Computed values

[LDA] zinc-blende BeSe (F4̄3m, No. 216), uniaxially strained by +1.5% along [111]: energy relative to the unstrained cell = 1.719 meV/atom, uniaxial stress, positive in tension = 2.422 GPa
[RPBE] sphalerite ZnTe, -0.5% isotropic strain within the (111) plane: energy relative to the unstrained cell = 0.420 meV/atom, mean in-plane stress, positive in tension = -0.427 GPa
[PET-OMAD-S (machine-learned potential)] rutile-type SiO₂, uniaxially strained by -3.6% along [110]: energy relative to the unstrained cell = 19.87 meV/atom, uniaxial stress, positive in tension = -23.73 GPa
[PBE+D3] alpha-GaN, +0.8% isotropic strain within the (112̄0) plane: energy relative to the unstrained cell = 1.634 meV/atom, mean in-plane stress, positive in tension = 2.951 GPa